Calculated properties

- PdAu3 (space group I4/mmm): LDA+SOC (remark: doubtful: it includes the strain energy of another functional's geometry) relative energy E_rel (reference: Pmm2 structure) -36.80 meV per atom
- ordered W0.5Mo0.5Pt (space group P4/mmm): HSE06 hybrid DFT (remark: doubtful: it includes the strain energy of another functional's geometry) relative energy E_rel (reference: Pmm2 structure) 90.44 meV per atom